First-principles data

When monoclinic Sc2AlB5N8 (Cm, monoclinic) is calculated with PET-OMat-S (machine-learned potential) (remark: doubtful: the cell and its end members may not have kept one structure), the mixing enthalpy with respect to Cm Al3B5N8 and Cm Sc3B5N8 is 46.40 meV atom⁻¹.